DFT results

We ran PBEsol on ZrTi6PtSi8 [Pm] (uniaxial [001] strain of +1.5%) and found that its cell volume per atom is 14.9 A^3/atom.